Simulation summary

[GLLB-SC] tetragonal CaTiO₃ in I4/mcm, [110] axis strained by -3%, remaining dimensions unchanged: hole mass (harmonic mean over directions) = 0.811 m_e
[GGA-PBE] orthorhombic Sc₆InAlN₈ in Pmmm: mean electron mass = 0.27 electron masses
[LAK] β-tin Si in I41/amd: density of states within about 0.2 eV of the Fermi level = 0.321 states/eV per atom, mean Fermi velocity = 13.17 10⁵ m/s
[GGA-PBE] fluorite HfO₂: energy of formation = -3.54 eV per atom [measured: HfO2 (phase not stated): formation enthalpy -1110 kJ/mol]